DFT results

crystal & case & theory & remark & result \\
\hline
α-cristobalite SiO$_2$(101) surface with 4.9 single silanol groups per nm² & band of the twist of SiH2 bonded to I and O (mixed with the rock of SiH2 bonded to I and O; one mode per cell) at the reacting site before the step O-SiH2I* + H2O → O-SiH2(OH)* + HI (earlier: SiH2I2 binds at O-H and loses I as HI), in-plane cell area of 1.6 nm² & DFT (PBEsol) & not checked against measurements; rough, from few k-points & IR band intensity per simulation cell (sum over both field directions parallel to the surface) 9.6 km/mol \\
amorphous InGaZnO4 with 6.9 OH per nm² & band of the Hf-O stretch of O bonded to Hf and In (mixed with the In-O stretch of O bonded to Hf and In; one mode per cell) at the reacting site after the step O-H* + O-HfCl3* → (O)2HfCl2* + HCl (earlier: HfCl4 binds at O-H and loses Cl as HCl), 1.2 nm² cell & DFT (PBEsol) & not checked against measurements; one small patch, and a learned potential made the glass; the product may have lower forms & IR band intensity per simulation cell (electric field along the surface normal) 120 km/mol \\
β-Si$_3$N$_4$(0001) functionalized with NH$_2$ at 6.0/nm² and NH at 6.0/nm² & band of the antisymmetric N-H stretch of weakly hydrogen-bonded NH2 bonded to Si (2 modes per cell) at the reacting site after the step N-H* + HfBr4 → N-HfBr3* + HBr, in-plane cell area of 1.5 nm² & r2SCAN+rVV10 & not checked against measurements; the product may have lower forms & IR band intensity per simulation cell (electric field along the surface normal) 0.2 km/mol \\
bare Ru(0001) & band of the rock of CH2 bonded to C and two Ru (mixed with the wag of CH2 bonded to C and two Ru; twist of CH2 bonded to C and two Ru; the highest in wavenumber of 3 such; one mode per cell) at the reacting site after the step Et* → CH2=CH2* + H* (earlier: Et is adsorbed alone), 1.0 nm² cell & rev-vdW-DF2 & not checked against measurements; the product may have lower forms & IR band intensity per simulation cell (electric field along the surface normal) 0.0 km/mol \\
hydroxylated monoclinic HfO$_2$($\bar{1}$11) with terminal and bridging OH densities of 2.3 and 2.3 nm⁻² respectively & band of the bend of OH bonded to two Hf (the lower in wavenumber of 2 such; one mode per cell) at the reacting site before the step O-H* + GaEt3 → O-GaEt2* + C2H6, in-plane cell area of 1.3 nm² & r2SCAN+rVV10 & not checked against measurements & IR band intensity per simulation cell (electric field along the surface normal) 35 km/mol \\
Si(111), with one CH3 on each top Si atom & band of the antisymmetric C-H stretch of CH3 bonded to Si (18 modes per cell), 1.2 nm² cell & r2SCAN+rVV10 & not checked against measurements & IR band intensity per simulation cell (electric field along the surface normal) 0.0 km/mol \\
clean Ge(001)-2×1 & band of the antisymmetric deformation of CH3 bonded to Si (2 modes per cell) at the reacting site after the step SiH3CH3(g) → SiH2CH3* + H* (at the two atoms of one dimer (bare Ge and bare Ge)), 2.6 nm² cell & DFT (PBEsol) & not checked against measurements; the product may have lower forms & IR band intensity per simulation cell (electric field along the surface normal) 4.7 km/mol \\
pristine α-Al$_2$O$_3$(0001) & band of the antisymmetric Al-O stretch of O bonded to three Al and Hf (mixed with the symmetric Hf-O stretch of O bonded to three Al and Hf; Al-O stretch of O bonded to three Al and Hf; one mode per cell) at the reacting site after the step HfCl4 → HfCl3* + Cl*, in-plane cell area of 1.4 nm² & rev-vdW-DF2 & not checked against measurements; other bonds also changed, which the equation doesn't show; the product may have lower forms & IR band intensity per simulation cell (electric field along the surface normal) 35 km/mol \\
adsorbate-free Ir(111) & band of the in-plane vibration of H bonded to three Ir (the higher in wavenumber of 2 such; one mode per cell) at the reacting site before the step F* + H* → HF (earlier: HF dissociates at a bond to H), in-plane cell area of 1.0 nm² & rev-vdW-DF2 & not checked against measurements & IR band intensity per simulation cell (electric field along the surface normal) 0.1 km/mol \\
adsorbate-free Mo(110) & band of the bend of CH bonded to two C and two Mo (mixed with the C-C stretch of CH bonded to two C and two Mo; the highest in wavenumber of 5 such; one mode per cell) at the reacting site after the step C5H5* → C5H4* + H* (earlier: Cp is adsorbed alone), in-plane cell area of 1.1 nm² & DFT (PBEsol) & not checked against measurements; the product may have lower forms & IR band intensity per simulation cell (electric field along the surface normal) 0.7 km/mol \\